Task: estimate the r2SCAN ΔSCF on r2SCAN+rVV10 geometries result for a surface As atom (bonded to 3 Ga, and to Ga of the adsorbate; 0.2 Å below the adsorbate-free surface's top heavy atom; one of 2 alike) beside reacted GaEt3 (split into C4H10Ga (on As) and C2H5 (on Ga)) on bare GaAs(110) (coverage 0.74 per nm²) (remark: its lab check passed, but had no case like this; other products may be lower).
Answer: core-level As 3d5/2 binding-energy shift (relative to the substrate's own line) -0.03 eV, initial-state part of the As 3d5/2 shift (relative to the substrate's own line) -0.17 eV and final-state (screening) part of the As 3d5/2 shift (relative to the substrate's own line) 0.14 eV